First-principles data

| formula | symmetry | functional | remark | result |
|---|---|---|---|---|
| Cs2TlAl3F12 | R-3m, #166 | DFT (r2SCAN) | - | convex hull distance ΔE_hull 0.0 meV/atom; energy of cohesion 4.90 eV atom⁻¹; crystal density 4.68 g/cm^3; formation energy per atom including spin-orbit coupling -3.514 eV atom⁻¹ |
| CsRu(PO4)2 | R-3 | DFT (r2SCAN) | - | conduction-band density-of-states effective mass 6.2 m_0; effective density of states in the conduction band at room temperature 3.9e+20 cm^-3; energy distance to the next-lowest conduction band with the same spin orientation 0.16 eV; hole effective mass 4.5 m_0; valence band DOS mass 4.1 m_0; NV (300 K) 2.1e+20 cm^-3 |
| Na2CaEuF8 | I-4m2 | DFT (r2SCAN) | - | spin splitting between the valence band edges 0.13 eV; opposite-spin conduction band edge above the CBM 4.00 eV |
| Na2InAcF8 | P2/m, #10 | DFT (r2SCAN) | - | conduction-band density-of-states effective mass 0.65 m_0; effective density of states in the conduction band at room temperature 1.3e+19 cm^-3; E_CB2 − E_CB1 2.37 eV; hole effective mass 5.8 m_0; valence band DOS mass 9.4 m_0; NV (300 K) 7.2e+20 cm^-3 |
| SrBiTaO6 | P-31c, #163 | DFT (r2SCAN) | - | Pugh ratio (K/G) 2.29; speed of longitudinal sound waves 4.53 km s⁻¹; transverse sound velocity 2.38 km s⁻¹; mean sound speed 2.66 km s⁻¹; Debye characteristic temperature 319 K; κ_min 0.84 W m-1 K-1 |
| BaHo2CoO5 | Pnma | r2SCAN+U | - | highest spin magnetic moment μ_spin in any atom-centred sphere with 4f moments left out 2.49 Bohr magnetons; energy of the most stable non-altermagnetic spin configuration with respect to the most stable altermagnetic one -0.9 meV per magnetic atom |
| Co4Ni15Zn | P4/mmm, #123 | DFT (r2SCAN) | - | ρλ along the worst axis 14.2 ×10⁻¹⁶ Ω m²; current spin polarisation P 65 % |
| TmRh4B4 | P42/nmc, #137 | DFT (r2SCAN) | - | reflectance at a wavelength of 450 nm 53 %; reflectance at a wavelength of 550 nm 51 %; reflectance at a wavelength of 633 nm 54 %; reflectance at a wavelength of 650 nm 56 % |
| ZrTi2PdN | P4/mmm | DFT (r2SCAN) | - | average QTAIM atomic volume of Zr 13.6 Å^3; average QTAIM atomic volume of Ti 11.0 Å^3; average QTAIM atomic volume of Pd 27.4 Å^3; average QTAIM atomic volume of N 11.6 Å^3 |
| YCo4Ga | F-43m | DFT (r2SCAN) | - | 4p-projected electron count per Ga site in the occupied bands 2.5; mean energy of the filled gallium 4p states measured from the Fermi level -3.28 eV |
| PmHBr2 | R3m, #160 | r2SCAN+rVV10 | - | NN Pm–H separation 2.27 Å; NN Pm–Br separation 2.99 Å |
| CuSc2B4O10 | P21/c, #14 | DFT (r2SCAN) | - | magnetic moment 0.00 μB per atom |
| Y10RuIn3 | P63/mmc | DFT (r2SCAN) | - | E_f -0.42 eV atom⁻¹ |
| BaPdSn2Ge | I4mm, #107 | DFT (r2SCAN) | metallic, and in good metals electrons carry most of the heat | Pugh ratio (K/G) 1.96; speed of longitudinal sound waves 3.90 km s⁻¹; transverse sound velocity 2.15 km s⁻¹; mean sound speed 2.39 km s⁻¹; Debye characteristic temperature 243 K; κ_min 0.53 W m-1 K-1 |
| Hf3Al2 | P42/mnm, #136 | DFT (r2SCAN) | - | DOS at the Fermi level (SOC included) 0.92 per eV per atom; atomisation energy per atom including spin-orbit effects 5.43 eV atom⁻¹ |
| KSi2BO6 | P212121, #19 | DFT (r2SCAN) | - | magnitude of CQ(B) 0.093 MHz; highest B NQR frequency 0.050 MHz |
| Pt2AuZn3 | P4/mmm, #123 | DFT (r2SCAN) | - | average Pt Bader charge -0.70 e; average Au Bader charge -0.51 e; average Zn Bader charge 0.64 e |
| Rb4V3F10 | I4/mmm, #139 | r2SCAN+U | - | average QTAIM atomic volume of Rb 23.7 Å^3; average QTAIM atomic volume of V 10.1 Å^3; average QTAIM atomic volume of F 14.2 Å^3 |
| NaMg2NpO6 | R3, #146 | DFT (r2SCAN) | - | sodium electric field gradient (Vzz) 0.67 ×10²¹ V/m²; η of the EFG at Na 0.00; magnitude of CQ(Na) 1.70 MHz; highest Na NQR frequency 0.848 MHz; neptunium electric field gradient (Vzz) 14.2 ×10²¹ V/m²; η of the EFG at Np 0.00 |
| BaPdCu5P2 | P4/mmm | DFT (r2SCAN) | - | reflectance at a wavelength of 450 nm 41 %; reflectance at a wavelength of 550 nm 48 %; reflectance at a wavelength of 633 nm 49 %; reflectance at a wavelength of 650 nm 48 % |
| sodium tetrathioarsenate | I-43m, #217 | DFT (r2SCAN) | - | effective mass of electrons 0.64 m_0 |
| KBa2P5 | Cmc21, #36 | r2SCAN+rVV10 | - | atomic volume 26.9 A^3/atom |
| Pr2Rh3Ge5 | Ibam, #72 | DFT (r2SCAN) | - | density of electronic states at εF 0.42 per eV per atom |
| AgBi4Te7 | P-3m1 | r2SCAN+rVV10 | - | atomic volume 32.9 A^3/atom |